First-principles data

At the PBE0-D3(BJ) on r2SCAN+rVV10 geometries level, the reaction Si-O + H2S → Si-SH + H-O of one molecule with one Si-O bond in amorphous SiOCN with 11 at.% H (Si40O40N18C10H14 model) (one bond selected for low ETS, r = 1.63 Å, CN(attacked Si) = 4 O, CN(leaving O) = 2 Si, θ(Si–O–Si) = 144°) (remark: not checked against measurements; the glass is a bond-switching model) shows a ΔE(free molecule + empty glass → pre-reaction complex) of -0.67 eV.
According to r2SCAN+rVV10, the reaction W-O + HF → W-F + H-O of one molecule with one W-O bond in glassy WO3 (W–O bond length 1.69 Å (typical site), attacked W coordination 6 O, leaving O coordination 1 W) (remark: not checked against measurements; a learned potential made the glass; its cells are open ones, with large voids; the search is unsure in glasses with a metal) has a ΔE(free molecule + empty glass → pre-reaction complex) of -0.45 eV.
According to r2SCAN+rVV10, the reaction Si-O + HBr → Si-Br + H-O of one molecule with one Si-O bond in amorphous SiO2 with one OH group per six Si atoms (Si36O75H6 model) (one bond selected for low ETS, r = 1.64 Å, CN(attacked Si) = 4 O, CN(leaving O) = 2 Si, θ(Si–O–Si) = 125°) (remark: not checked against measurements; the glass is a bond-switching model) has a ΔE(free molecule + empty glass → pre-reaction complex) of -0.50 eV.
At the PBE0-D3(BJ) on r2SCAN+rVV10 geometries level, the reaction Ti-O + NH3 → Ti-NH2 + H-O of one molecule with one Ti-O bond in glassy TiSi2O6 (at one 1.82 Å bond selected for a low transition-state energy, attacked Ti coordinated by 6 O, leaving O by 1 Si and 1 Ti, Ti–O–Si angle 140°) (remark: not checked against measurements; a learned potential made the glass; other bonds change too; the search is unsure in glasses with a metal) shows a ΔE(free molecule + empty glass → pre-reaction complex) of -1.04 eV.